At the r²SCAN+rVV10 level, Hf1 S2 (R3̄m) (600 K) shows a lattice thermal conductivity (kL) of 5.8 W/m·K, a kL (no isotope scattering) of 5.8 W/m·K, a lattice contribution to the thermal conductivity with 100 nm grains of 3.6 W/m·K, a lattice thermal diffusivity αL of 3.3 mm²/s, a volumetric heat capacity at constant volume of 1.76 MJ/(m³ K) and a heat-capacity-weighted anharmonic linewidth-to-frequency ratio in percent of 7.0.
At the r²SCAN+rVV10 level, Ca3 Se1 Te2 (Immm) (600 K) shows an a-axis phonon thermal conductivity κph of 3.1 W/m·K, a lattice contribution to the b-axis thermal conductivity of 3.8 W/m·K and a lattice part of the thermal conductivity along c of 3.0 W/m·K.